With optB88-vdW//r²SCAN+rVV10, we obtain for the reaction [CH3S]* + HfCl4 → Cl* + [CH3S]HfCl3 at a full inhibitor layer of methanethiol (bound by MeSH + OH* → CH3S* + H2O; 3.3 per nm²), less one molecule per cell, on amorphous HfO2 with 6.7×10¹⁴ OH/cm² (lateral cell area: 1.19 nm²) (remark: not checked against measurements; from a constrained structure, not a true saddle; one patch of a glass that a learned potential made; the true top may be higher) an apparent barrier (transition state vs. separated reactants) of -0.82 eV.